Simulation summary

## monoclinic Pd7PtIn2Al2 [Pm, No. 6]
RPBE results
adsorption energy of O by RPBE: 0.33 eV
adsorption energy of CO by RPBE: -1.33 eV

## C11b ReSi2
DFT-r2SCAN results
energy of formation: -0.15 eV per atom
lab value: formation enthalpy -90.4 kJ/mol, or -0.312 eV/atom (tetragonal, 298 K, uncertainty 31.4 kJ/mol)